Calculated properties

transition-state theory on HSE06-D3(BJ)//r2SCAN+rVV10 with a CCSD(T) cluster correction predicts that the reaction O-MoCl4* + H2O2 → O-MoCl3(OOH)* + HCl (co-reactant's ligand exchange; following O-H* + MoCl5 → O-MoCl4* + HCl; the grafted Mo is bonded to one O of the surface) on α-cristobalite SiO2(101) with 4.9 single silanols per nm² (1.63 nm² cell) (remark: r2SCAN+rVV10 missed its lab check on barriers; a lower path may exist; the products lie above the transition state; the saddle may be that of another motion) has a log10 of the rate of crossing the barrier in s⁻¹ (from the gas at 1 Torr, per free site, 200 °C) of 2.2, a log10 of the rate of crossing the barrier in s⁻¹ (from the gas at 1 Torr, per free site, 300 °C) of 2.1, a log10 of the rate of crossing the barrier in s⁻¹ (from the gas at 1 Torr, per free site, 400 °C) of 2.0, a log10 of the rate constant of crossing the barrier in s⁻¹ (from the adsorbed state, 100 °C) of 2.0, a log10 of the rate constant of crossing the barrier in s⁻¹ (from the adsorbed state, 200 °C) of 4.5 and a log10 of the rate constant of crossing the barrier in s⁻¹ (from the adsorbed state, 300 °C) of 6.2.